Calculated properties

| Crystal | Symmetry | Case | Method | Remark | Result |
|---|---|---|---|---|---|
| monoclinic HfO2 | P2_1/c, monoclinic | defect pair of a substitutional F impurity at the O site and a substitutional Lu impurity at the Hf site | DFT-r2SCAN | at or just beyond a band edge in HSE06 | (-/2-) defect level above the top of the valence band 4.93 eV |
| SrRhGeN (1 0 0) | P4/nmm, tetragonal | SrRhGeN termination above SrRhGeN | DFT-r2SCAN | - | work function Φ 3.49 eV |
| C12H12Br2N2Zn (0 1 -2) | P-1, triclinic | Br termination above H | r2SCAN+rVV10 | - | position of filled surface states above the valence band edge 0.26 eV; half the trace of the surface stress tensor (tensile positive) 0.2 N/m |
| AuAsTe | Pca2_1, orthorhombic | - | DFT-HSE06 | - | calculated monolayer bandgap Eg 1.62 eV |
| TbRhIn (10-10) | P-62m, hexagonal | Tb termination above Rh | DFT-r2SCAN | - | half the trace of the surface stress tensor (tensile positive) 0.8 N/m |
| Li4GeO4 | Cmcm | interstitial Li, in the growth that favours it most | r2SCAN with HSE06 band edges | - | ΔEf(q = +1) with the Fermi energy at the VBM -2.55 eV |
| LaCrO3 | Pnma | (100) surface, ending in 2 O over La | r2SCAN+U | - | Δz of surface O (positive away from the slab center) -0.27 angstrom |
| Hf5Te4 | I4/m, tetragonal | - | DFT-r2SCAN | - | minimum Hf–Te interatomic distance 2.91 angstrom |
| Hf2Nb2C3 | C2/m, monoclinic | - | DFT-r2SCAN | - | E_form -0.85 eV per atom |
| ZrNi2Al5 (1 0 1) | I4/mmm, tetragonal | Al termination above Ni | DFT-r2SCAN | - | work function Φ 4.54 eV |
| Ta3W (1 0 1) | Immm, orthorhombic | half a layer of W termination above Ta | DFT-r2SCAN | - | Δz of surface W (positive away from the slab center) -0.28 angstrom |
| SrPdGe3 (0 0 1) | I4mm, tetragonal | half a layer of Sr termination above Ge and, on the other side, half a layer of Sr termination above Pd | DFT-r2SCAN | - | γ_avg 1.01 J/m²; mean tensile surface stress averaged over in-plane directions 0.1 N/m |
| Y6MoO12 | R-3, rhombohedral | H at an interstitial site | DFT-HSE06 | further charges may be stable | spectral width of the emission at T = 300 K (h⁺ capture, initial q = 0) 0.72 eV |
| CuGaTeSe | Cc, monoclinic | - | r2SCAN+rVV10 with HSE06 band edges | - | Fermi-level limit for hole doping measured upward from the top of the valence band -0.26 eV; EC − EF at the n-type dopability limit 0.64 eV |
| CeCu2Cl6 | R3 | - | r2SCAN+rVV10 | - | E_exf 14.8 meV/Å²; E_exfoliation 59 meV/atom; ionization potential (IP) of the isolated layer 6.54 eV; single-layer electron affinity 5.93 eV; geometric thickness of one layer (without vdW radii) 3.17 angstrom |
| SrSiO3 | Pm-3m | La on Sr's site | DFT-HSE06 | - | (+/0) defect level above the top of the valence band 4.70 eV; (+/0) defect level below the bottom of the conduction band 0.01 eV |
| Cu2HfTe2Se | C2/m | Mg on Cu's site, site 4i at 0.05 0 0.16 | r2SCAN with HSE06 band edges | - | (+/0) defect level above the top of the valence band 0.82 eV; (+/0) defect level below the bottom of the conduction band 0.07 eV |
| BaGeTeO6 | P-6c2 | interstitial Te | r2SCAN with HSE06 band edges | - | (4+/3+) defect level above the top of the valence band 0.94 eV; (4+/3+) defect level below the bottom of the conduction band 4.01 eV; (3+/2+) defect level above the top of the valence band 1.32 eV; (3+/2+) defect level below the bottom of the conduction band 3.63 eV; (2+/+) defect level above the top of the valence band 2.92 eV; (2+/+) defect level below the bottom of the conduction band 2.03 eV |
| h-BN | P6_3/mmc, hexagonal | defect pair of a substitutional C impurity at the N site and a substitutional C impurity at the N site | DFT-HSE06 | shallow levels aren't counted | highest charge state in which the defect is stable 1 e; most negative stable charge state -2 e |
| GaCr(BO3)2 | R-3 | (01-12) surface, ending in half a plane of B2O2 over 2 O | r2SCAN+U | - | surface energy γ 1.35 J/m² |
| ordered AlSb0.25As0.75 (2 1 0) | P-43m, cubic | half a layer of SbAs termination above Al | r2SCAN+rVV10 | - | Δz of surface Sb (positive away from the slab center) -0.05 angstrom; Δz of surface As (positive away from the slab center) 0.15 angstrom |
| Sc4SbS3 (10-11) | P6_3/mmc, hexagonal | Sb (out of ScSb) termination above Sc (out of ScSb), Sc, Sc, S, S, ScS, ScSb, S, Sc (out of ScSb) and Sc | DFT-r2SCAN | - | work function Φ 3.36 eV |
| Zn4V2O9 (0 0 1) | P2_1, monoclinic | 2 O (out of 3 O) termination above O, V, half a layer of V, O, ZnO, O (out of 3 O) and 2 O | DFT-r2SCAN | - | calculated surface gap 2.19 eV |
| Al2O3 | Pna21 | - | r2SCAN with HSE06 band edges | only lower bounds | Fermi-level limit for hole doping measured upward from the top of the valence band 0.74 eV; EC − EF at the n-type dopability limit 1.18 eV |